Simulation summary

Ba2HfO4(001) surface (space group No. 139); r2SCAN; E_ads of intact H2O with the calculation's own functional -0.95 eV